Compound  System  Theory  Remark  Bulk energy of the parent phase with respect to monoclinic P21/c bulk [meV per cation]
substrate-free HfO2 film 8 cation layers thick, cut parallel to the (112) plane of the tetragonal P42/nmc crystal  reference cell for hkl: 3.6 × 3.6 × 5.2 Å, adsorbate loading per face: 3 H2O per 36 Å²  PBEsol on r2SCAN+rVV10 geometries  not checked against measurements  134.8
free-standing ZrO2 slab (parent phase: polar orthorhombic Pca21, orientation: (001), cation layers: 8)  polar axis [001], substitutions of 2 F for one O, 2 per side per 27 Å², surfaces named by the polarization before relaxation  LDA on r2SCAN+rVV10 geometries  not checked against measurements  40.1
a free-standing (111) film of 3 cation layers cut from non-polar orthorhombic (Pbcn) Hf0.5Zr0.5O2  indexed on a 4.9 × 5.7 × 5.2 Å cell, Hf and Zr in alternate planes, bare  HSE06 on r2SCAN+rVV10 geometries  not checked against measurements  84.1